Calculated properties

## IGZO (InGaZnO₄) in P2/m, no. 10, Pt on the Ga site, ordered cations, spin moment of 1 μB in the 0 charge state and 0 μB in the -1 charge state
DD-r2SCAN results
remark: such values missed their lab check
FWHM at 0 K of the luminescence from hole capture by a centre of charge -1: 0.46 eV